## Sc4Mn4Pb3Si (I4mm)
MACE-MPA-0 (machine-learned potential) results
transverse speed of sound in a polycrystal: 1.870 km/s
elastic Debye temperature: 230.9 K

## Al4BN4P (Cm)
TM results
theoretical band gap: 0.0 eV

## MgHg2Zn2Te5 (I-4m2)
PBEsol results
electron effective mass: 0.04 electron masses

## La2Ir4CuP3 (P-4m2), As-for-P substitution (5-fold site), 1 in every 9 substituted
r²SCAN+SOC results
density of states within about 0.4 eV of the Fermi level: 0.409 states/eV per atom

## TiCoAgAl (P4mm), neutral Al-on-Ag antisite defect, 32-atom simulation cell
r2SCAN results
mean outward shift of the defect site's first shell of neighbours: 0.004 Å
largest shift of a host atom: 0.068 Å

## Hf4Ni4Al2SbAs (I-4)
HSE06 results
theoretical band gap: 0.7 eV

## BaNbNiAs2 (I-4m2), neutral Ba vacancy, 25-atom cell
TASK results
density of states within about 0.4 eV of the Fermi level: 0.504 states/eV per atom

## UAs (Pm-3m), Pb-for-As substitution, 1 in every 16 substituted
PBEsol results
substitution energy: 2.6 eV

## Ti3Ni13 (P-6m2)
r2SCAN results
density of states within about 0.4 eV of the Fermi level: 0.785 states/eV per atom
spin polarisation near the Fermi level: -51.46 %
largest spin moment on one atom: 0.943 μB

## Pd9Au2Ag (P4/mmm)
PBEsol+DMFT results
largest lasting moment of a d shell in the paramagnet: 0.107 μB
largest instantaneous moment of a d shell: 0.700 μB

## (10-10)-oriented CoPtF6 surface (R-3), thickness t = 7.2 Å
r²SCAN+rVV10 results
remark: doubtful: it includes the strain energy of another functional's geometry
surface energy: 1.0 J/m²

## Mg3BN3 (P4/mmm)
PBEsol results
elastic constant C33: 267.6 GPa
elastic constant C44: 20.95 GPa
Poisson's ratio (Hill average): 0.312
longitudinal speed of sound in a polycrystal: 8.180 km/s
transverse speed of sound in a polycrystal: 4.276 km/s
elastic Debye temperature: 647.0 K